Calculated properties

With DFT-PBEsol, we obtain for Ga₂In₂AsSb₃ (space group R3m, rhombohedral) (same cell size and shape as In₂Ga₂PSb₃) a computed band gap of 0.00 eV. Calculations on Al₂ScLaO₆ (space group R32, rhombohedral) with DFT-PBEsol yield a lowest optical phonon at the zone centre (negative if imaginary) of -203.3 cm⁻¹, a mean electronic relative permittivity of 4.722, a long-wavelength refractive index (mean over directions) of 2.173 and a birefringence (extraordinary less ordinary index) of -0.046. Calculations on ReSnS₄ (space group P2/m, monoclinic) (2 GPa) with r2SCAN+rVV10 yield a volume of 19.3 Å³ per atom. Calculations on manganese disulfide (MnS₂) (space group Fd-3m, cubic) with DFT-r2SCAN yield a net moment of 1.00 μB per atom.